Formula	Space group	Method	DOS within ~0.4 eV of EF [states/eV per atom]
Y2FeC4	Ibam	DFT-PBEsol	0.219